| Compound | Space group | Method | Result |
|---|---|---|---|
| monoclinic Zr5NbBC4 | C2/m | r2SCAN | average nearest-neighbor distance around C (CN = 6) 2.326 Å; average nearest-neighbor distance around B (CN = 6) 2.376 Å |
| orthorhombic Ti4SiCN | Cmc21 | r2SCAN | average nearest-neighbor distance around C (CN = 6) 2.134 Å |
| monoclinic Ca3La6BC2Sn3 | C2/m | r2SCAN | average nearest-neighbor distance around C (CN = 6) 2.570 Å; average nearest-neighbor distance around B (CN = 6) 2.641 Å |
| Zr6C4NO | C2/m | r2SCAN | average nearest-neighbor distance around C (CN = 6) 2.325 Å; average nearest-neighbor distance around N (CN = 6) 2.328 Å |
| orthorhombic Cr4Cu2CN | Pmm2 | PBEsol | average nearest-neighbor distance around C (CN = 6) 1.926 Å |
| orthorhombic Co4CN | Fdd2 | r2SCAN | average nearest-neighbor distance around C (CN = 6) 1.886 Å |
| orthorhombic Nb2Ru2CN | Imma | r2SCAN | average nearest-neighbor distance around C (CN = 6) 2.153 Å |